With HSE06@PBE, we obtain for a two-dimensional structure of In₂ClBr (Amm2, No. 38) (2L) a computed electronic band gap of 1.89 eV. Calculations on a sheet of B4N3P (R-3m) (1 layer) with DFT (LDA) yield a computed electronic band gap of 2.98 eV. Calculations on the (112̄0) surface plane of yttrium indium nitride (Y₃In₂N₅) (R3̄m, No. 166) (film 5.2 angstroms in thickness) with hybrid DFT (HSE06) yield a computed electronic band gap of 0.76 eV. Calculations on a (001)-oriented film of titanium monocarbide (~11 Å thick) with DFT (PBEsol) yield a computed electronic band gap of 0.00 eV. With RPBE, we obtain for the (100) surface plane of In₂Al₅ intermetallic (C2/m, No. 12) (film 8.9 angstroms in thickness) a computed electronic band gap of 0.00 eV. Calculations on a (0001)-oriented film of ReFe₃ intermetallic (~10 Å thick ({0001} of the parent hexagonal lattice), outermost Fe replaced by Ru) with DFT (r2SCAN) (remark: doubtful) yield a computed electronic band gap of 0.00 eV. Calculations on a (101̄0)-oriented film of scandium silver germanide (ScAgGe) (~8 Å thick, indexed on the ordered crystal's axes, outermost Ag replaced by Zn) with DFT (PBEsol) yield a computed electronic band gap of 0.00 eV. Calculations on the (101̄1) titania surface (P6₂22, No. 180) (film 7.8 angstroms in thickness) with HSEsol yield a computed electronic band gap of 5.01 eV. In experiments on bulk TiO2 (phase not stated), the band gap is 3.2 eV (bulk). Calculations on the (0001) hexagonal vanadium disilicide surface (film 8.5 angstroms in thickness) with PW91 yield a computed electronic band gap of 0.00 eV. Experimentally, bulk VSi2 (P6222) has a band gap of 0 eV (a metal, no gap). Calculations on a (100) film of SiO2 (about 8 Å thick) with DFT (PBE) yield a computed electronic band gap of 4.56 eV. Calculations on yttrium scandium aluminum nitride (YSc₂AlN₄) (Cm, No. 8) with SCAN yield a computed electronic band gap of 0.81 eV. With DFT (PBE), we obtain for the (100) Al₂AsSb surface (P4̄m2, No. 115) (film 6.4 angstroms in thickness) a computed electronic band gap of 0.00 eV. Calculations on a (100) film of NbMo5 (about 8 Å thick ({111} on the underlying cubic axes), with Re for the outermost Mo) with DFT (LDA) yield a computed electronic band gap of 0.00 eV. Calculations on gallium aluminum arsenide (GaAl₃As₄) (Amm2, No. 38) with optB88-vdW yield a computed electronic band gap of 1.11 eV. In experiments on Ga0.25Al0.75As (alloy, F-43m), the band gap is 2.0 eV (300 K, indirect, Schottky barrier photoresponse). Calculations on a two-dimensional structure of Ti₂S₃Se (Cm, No. 8) (thickness 1 layer) with PBE+rVV10L yield a computed electronic band gap of 0.38 eV. With HSE06@PBE, we obtain for tin silicide (SnSi) (F4̄3m, No. 216) a computed electronic band gap of 0.92 eV.